Computed values

trimethylsilylated α-cristobalite SiO<sub>2</sub>(101) (2.4 OSiMe3/nm², 2.4 OH/nm²), F atom (in F3Si; bonded to Si; one of 3 alike) of reacted SiF4 (split into CH3F3Si (with CH3 from the slab, with no bond to the surface) and F (on Si)), coverage 0.61 per nm² / PBEsol ΔSCF on r2SCAN+rVV10 geometries (remark: not checked against measurements; one of several forms of this termination; other products may be lower) / ΔBE(F 1s) vs. F bonded to Si in SiF<sub>4</sub>(g): -2.33 eV
amorphous HfO<sub>2</sub> surface with OH at an areal density of 6.7 nm⁻², F atom (bonded to B; accepting an H bond from O; one of 2 alike) of intact adsorbed BF3, coverage 0.84 per nm² / r2SCAN ΔSCF on r2SCAN+rVV10 geometries (remark: not checked against measurements; one small patch, and a learned potential made the glass; a bond of the surface opens) / ΔBE(F 1s) vs. F bonded to B in BF<sub>3</sub>(g): -3.96 eV / F 1s BE shift, initial-state part (reference: F bonded to B in gas-phase BF<sub>3</sub>): -2.24 eV / final-state term of ΔBE(F 1s) vs. gas-phase BF<sub>3</sub> (reference F bonded to B): -1.72 eV
clean Mo(110) surface, F atom (bonded to Mo, and to Mo of the surface; F-Mo 2.14 Å, F-surface Mo 2.03 Å; one of 2 alike) of intact adsorbed MoF6, coverage 0.89 per nm² / RPBE ΔSCF on r2SCAN+rVV10 geometries (remark: not checked against measurements; at best metastable, as a reacted form is lower) / F 1s core-level shift (CLS) from F bound to Mo in gas-phase MoF<sub>6</sub> after conversion to the vacuum scale by adding the adsorbate-free surface's work function: -4.21 eV
clean α-Al<sub>2</sub>O<sub>3</sub>(0001), F atom (bonded to C, and to Al of the surface) of intact adsorbed octafluorocyclobutane, coverage 0.73 per nm² / r2SCAN ΔSCF on r2SCAN+rVV10 geometries (remark: not checked against measurements; less sure, as electrons probably drifted into a level that the hole pulls down) / ΔBE(F 1s) vs. F bonded to C in C<sub>4</sub>F<sub>8</sub>(g): 0.22 eV / final-state term of ΔBE(F 1s) vs. gas-phase C<sub>4</sub>F<sub>8</sub> (reference F bonded to C): -1.35 eV